{"formula": "CuO", "sg": "P42/mmc", "case": "Au substituting for Cu, 1 in 16", "xc": "r²SCAN", "N(E) within ~0.4 eV of EF [states/eV per atom]": 0.556}
{"formula": "intermetallic RuRh2NiAl4", "sg": "P4mm", "xc": "SevenNet-0 (machine-learned potential)", "remark": "without LO-TO splitting", "top zone-centre optical mode [1/cm]": 372}
{"formula": "K3ReC4N4O2", "sg": "P-1", "case": "neutral C vacancy (site 2 of 2), 28-atom cell", "xc": "HSE06", "calculated width of the largest electronic gap close to EF [eV]": 3.838, "calculated energy separation between the highest filled and lowest empty states [eV]": 3.838}
{"formula": "HfTa3C2As2", "sg": "P3m1", "case": "(11-20) surface, 5.0 Å film", "xc": "HISS", "N(E) within ~0.2 eV of EF [states/eV per atom]": 0.397}
{"formula": "Ta3S2 (tantalum sulfide)", "sg": "I4/mmm", "case": "C_{i}^0 defect, calculated in a cell of 25 atoms", "xc": "SOGGA", "N(E) within ~0.4 eV of EF [states/eV per atom]": 0.475}
{"formula": "Al2 La6 N1 O1", "sg": "Fm-3m", "xc": "GGA-PBEsol", "N(E) within ~0.4 eV of EF [states/eV per atom]": 0.588}
{"formula": "Hf4 S1 Se9 Zr1", "sg": "P3m1", "case": "H_{i}^0 defect, calculated in a cell of 45 atoms", "xc": "HSE06+D3(BJ)", "remark": "doubtful: the moment doesn't fit the electron count, so bands are partly filled on this k-mesh", "calculated width of the largest electronic gap close to EF [eV]": 0.780, "calculated energy separation between the highest filled and lowest empty states [eV]": 0.000, "total spin magnetic moment of the cell [Bohr magnetons]": 0.500, "largest single-site spin moment (m_max) [Bohr magnetons]": 0.135}
{"formula": "AuCuInSn3", "sg": "P3m1", "case": "neutral Au vacancy (next to 1 Au, 1 Cu and 6 Sn), 36-atom cell, from the pure elements", "xc": "GGA-PBEsol", "E_form [eV]": 0.71}